DFT results

LAK on r²SCAN geometries run on a-InGaZnO4 cooled at a rate of 3 × 10¹² K/s, Zn atom (bonded to 4 O; 3.47 Å from the defect) at an O vacancy (charge +2; the missing O was bonded to 1 In, 1 Ga and 1 Zn; nearest metals Zn at 2.3 Å, Zn at 2.8 Å, Ga at 3.0 Å, Ga at 3.0 Å and In at 3.2 Å) (remark: such values missed their lab check; a learned potential made the glass) finished: quadrupole coupling C_Q of ⁶⁷Zn = 22.4 MHz